First-principles data

Compound & Space group & System & Method & Work function Φ [eV] \\
\hline
(001) Tb$_{2}$BiO$_{2}$ surface & I4/mmm, no. 139 & top layer Tb, then 2 O & r²SCAN & 3.97 \\
(0001) MnFeGe surface & P$\bar{3}$m1, no. 164 & top layer Mn, then Ge & r²SCAN & 2.90 \\
(001) BaCaSn$_{3}$ surface & Cmce, no. 64 & top layer a half-occupied layer of Ba, then BaSn & r²SCAN & 2.08 \\
(010) Y$_{4}$Co$_{4}$Ga surface & C2/m, no. 12 & top layer Y$_{4}$Co$_{4}$Ga, then Y$_{4}$Co$_{4}$Ga & r²SCAN & 3.54 \\
(10$\bar{1}$0) Ca$_{9}$Ge$_{3}$N$_{2}$ surface & P$\bar{3}$m1, no. 164 & top layer CaGe, then 2 Ca & r²SCAN & 3.24 \\
(01$\bar{1}$1) La$_{6}$Ti$_{3}$S$_{14}$ surface & P3, no. 143 & top layer LaS, then LaS and S & r²SCAN & 2.68 \\
(100) CaPtIn surface & Pnma, no. 62 & top layer Ca, then In & r²SCAN & 2.72 \\
(20$\bar{1}$) Nb$_{4}$RhPt$_{3}$ surface & C2/m, no. 12 & top layer Nb, then Pt, Nb and Rh & r²SCAN & 3.86 \\
(110) rock-salt scandium monoarsenide surface & - & top layer a half-occupied layer of ScAs, then ScAs & r²SCAN & 4.36 \\
(11$\bar{2}$0) AgAl$_{3}$(BO$_{3}$)$_{4}$ surface & R32, no. 155 & top layer 4 O, then 2 Al & r²SCAN & 7.62 \\
(001) Ga$_{2}$V$_{3}$O$_{8}$ surface & Cmce, no. 64 & top layer Ga, then 2 O & r²SCAN & 4.72 \\
Y2In & P63/mmc & (11-20) surface, ending in Y2In over Y2In & r²SCAN & 3.35 \\